DFT results

Task: estimate the DFT-r2SCAN result for Sc4Sb3S [Cmmm].
Answer: unit cell dimension a 8.128 Å, b lattice parameter 11.45 Å, length of lattice vector c 4.042 Å, theoretical density 5.094 g/cm³, ⟨d_NN⟩ 2.819 Å and average distance between Sb and its 6 nearest neighbours 2.894 Å